Simulation summary

crystal & theory & calculated least direct gap [eV] & experimental value \\
\hline
chalcopyrite AgGaTe2 & optB88-vdW & 0.08 & band gap 1.32 eV (chalcopyrite, 300 K) \\